Simulation summary

an adlayer of atomic Ni on Al-terminated Ni2Al3(10-11), 1.21 nm² cell by RPBE//rev-vdW-DF2 (remark: not checked against measurements; lies above a mixture of thinner and denser layers in rev-vdW-DF2) → average formation energy per adsorbate at a coverage of 14.9 nm⁻², relative to bulk Ni -0.18 eV, average formation energy per adsorbate at a coverage of 16.5 nm⁻², relative to bulk Ni -0.14 eV
an adlayer of atomic Si on Al/Cu-terminated θ-CuAl2(101), 1.41 nm² cell by optB88-vdW//rev-vdW-DF2 (remark: not checked against measurements) → E_form per adsorbate (mean, 0.7 nm⁻², reference states SiH₄(g), H₂(g)) 0.11 eV, E_form per adsorbate (mean, 4.3 nm⁻², reference states SiH₄(g), H₂(g)) -0.21 eV
adsorbed RhCp on the Rh(100) surface, 1.82 nm² surface supercell by RPBE//rev-vdW-DF2 (remark: not checked against measurements; at best metastable in rev-vdW-DF2) → adsorbate formation energy averaged over the layer, 4.4 nm⁻², with chemical potentials set by Rh(s), CH₄(g) and H₂(g) 6.77 eV
O/Ir(100) adlayer system with atomic O, 1.19 nm² surface supercell by RPBE//rev-vdW-DF2 → adsorbate formation energy averaged over the layer, 0.8 nm⁻², with the chemical potential set by O₂(g) -1.69 eV, adsorbate formation energy averaged over the layer, 2.5 nm⁻², with the chemical potential set by O₂(g) -1.71 eV, adsorbate formation energy averaged over the layer, 5.0 nm⁻², with the chemical potential set by O₂(g) -1.71 eV, adsorbate formation energy averaged over the layer, 7.6 nm⁻², with the chemical potential set by O₂(g) -1.62 eV, adsorbate formation energy averaged over the layer, 10.1 nm⁻², with the chemical potential set by O₂(g) -1.43 eV, adsorbate formation energy averaged over the layer, 13.4 nm⁻², with the chemical potential set by O₂(g) -1.29 eV
an adlayer of atomic O on Al/Ru-terminated RuAl(110), 1.01 nm² cell by rev-vdW-DF2 (remark: not checked against measurements; the surface itself rearranges; at best metastable in rev-vdW-DF2; may be far too high, as forms that rebuild the surface were set aside) → adsorbate formation energy averaged over the layer, 15.8 nm⁻², with the chemical potential set by O₂(g) -2.93 eV